{"formula": "SnVO4", "sg": "#65", "case": "start: r²SCAN", "xc": "DFT (r²SCAN)", "energy gap E_g of the r²SCAN calculation used as input to G₀W₀ [eV]": 0.58}
{"formula": "MgMn2Rh2O8", "sg": "#44", "case": "start: r²SCAN", "xc": "DFT (r²SCAN)", "energy gap E_g of the r²SCAN calculation used as input to G₀W₀ [eV]": 1.04}
{"formula": "MgMnO3", "sg": "R-3", "case": "start: r²SCAN", "xc": "DFT (r²SCAN)", "energy gap E_g of the r²SCAN calculation used as input to G₀W₀ [eV]": 2.50}
{"formula": "NaYMnWO6", "sg": "P21", "case": "start: r²SCAN", "xc": "DFT (r²SCAN)", "energy gap E_g of the r²SCAN calculation used as input to G₀W₀ [eV]": 2.00}
{"formula": "α-manganese(IV) oxide", "case": "start: r²SCAN", "xc": "DFT (r²SCAN)", "energy gap E_g of the r²SCAN calculation used as input to G₀W₀ [eV]": 1.43}
{"formula": "NaCaMnO4", "sg": "Cmcm", "case": "start: r²SCAN", "xc": "DFT (r²SCAN)", "energy gap E_g of the r²SCAN calculation used as input to G₀W₀ [eV]": 1.92}
{"formula": "Mn3Ga2O8", "sg": "#12", "case": "start: r²SCAN", "xc": "DFT (r²SCAN)", "energy gap E_g of the r²SCAN calculation used as input to G₀W₀ [eV]": 1.33}
{"formula": "ZnMn2O4", "sg": "I41/amd", "case": "start: r²SCAN", "xc": "DFT (r²SCAN)", "energy gap E_g of the r²SCAN calculation used as input to G₀W₀ [eV]": 1.22}
{"formula": "CrTiTaO6", "sg": "#102", "case": "start: r²SCAN", "xc": "DFT (r²SCAN)", "energy gap E_g of the r²SCAN calculation used as input to G₀W₀ [eV]": 1.81}
{"formula": "CuZnW2O8", "sg": "#1", "case": "start: r²SCAN", "xc": "DFT (r²SCAN)", "energy gap E_g of the r²SCAN calculation used as input to G₀W₀ [eV]": 1.21}